{"formula": "LiCrVF6", "sg": "P-31c", "xc": "r2SCAN+rVV10", "D_calc [g cm⁻³]": 3.96, "energy relative to competing phases [meV/atom]": 13, "cohesive energy (E_coh) [eV/atom]": 4.88}
{"formula": "trigonal MnPd₂F₆", "sg": "P3̄1m", "xc": "r2SCAN+U", "D_calc [g cm⁻³]": 5.31, "energy relative to competing phases [meV/atom]": 29}
{"formula": "Na3Mn2O5", "sg": "P1", "xc": "r2SCAN+U", "D_calc [g cm⁻³]": 4.11, "energy relative to competing phases [meV/atom]": 43}
{"formula": "monoclinic CuMnSbO₆", "sg": "C2/m", "xc": "DFT-r2SCAN", "D_calc [g cm⁻³]": 6.09, "energy relative to competing phases [meV/atom]": 49, "cohesive energy (E_coh) [eV/atom]": 4.35}